| Crystal | Symmetry | System | Functional | Remark | Result |
|---|---|---|---|---|---|
| ZnS | P63mc | slip by 1/3[-12-10] on (10-10), between atomic planes 1.10 Å apart, between its closer planes | HSE06 on r²SCAN geometries | not checked against measurements | unstable stacking fault energy (also relaxed sideways) 1043 mJ/m² |
| cubic Pd | Fm$\bar{3}$m, No. 225 | slip by 1/2[1-10] on (111) | RPBE on r²SCAN geometries | not checked against measurements | unstable stacking fault energy (relaxed only along the normal) 431 mJ/m² |
| cubic Mo | Im$\bar{3}$m, No. 229 | slip by 1/2[1-11] on (110), ε$_{zz}$ = +3% (z ∥ plane normal), enthalpy at the corresponding fixed σ$_{zz}$ | LDA on r²SCAN geometries | not checked against measurements | unstable stacking fault energy (relaxed only along the normal) 1273 mJ/m² |
| hexagonal AlCV$_{2}$ | P6$_{3}$/mmc, No. 194 | slip by 1/3[2-1-10] on (01-10), glide plane in the 0.83 Å interlayer gap | PBEsol on r²SCAN geometries | not checked against measurements | unstable stacking fault energy (relaxed only along the normal) 3100 mJ/m² |
| Ru | P63/mmc | slip by 1/3[-12-10] on (10-10), under 2% tensile biaxial strain in the plane | LDA on r²SCAN geometries | not checked against measurements | unstable stacking fault energy (also relaxed sideways) 1304 mJ/m² |
| GaN | P63mc | slip by 1/3[-12-10] on (10-10), between atomic planes 1.82 Å apart, under 2% tensile biaxial strain in the plane | PBEsol on r²SCAN geometries | not checked against measurements | unstable stacking fault energy (also relaxed sideways) 2461 mJ/m² |
| GaSb | F-43m | slip by 1/2[1-10] on (111), in the shuffle set, with 10×10²⁰ free holes per cm³ | PBEsol on r²SCAN geometries | not checked against measurements | unstable stacking fault energy (relaxed only along the normal) 862 mJ/m² |
| cubic Cu | Fm$\bar{3}$m, No. 225 | slip by 1/6[11-2] on (111), on the plane adjacent to an intrinsic stacking fault (twinning path) | RPBE on r²SCAN geometries | not checked against measurements | unstable stacking fault energy (relaxed only along the normal, relative to the perfect crystal) 174 mJ/m²; fault energy after the whole slip (relaxed only along the normal, relative to the perfect crystal) 40.7 mJ/m² |